Computed values

We ran LDA on the Co-substituted Σ5 (210)[001] STGB (Ni site) of CsCl-type NiAl (1.36 solute atoms/nm²) (remark: the solute's site lies off the boundary plane; the functionals differ on the solute's moment) and found that its m_Co, magnetic moment of the Co solute is 0.00 Bohr magnetons.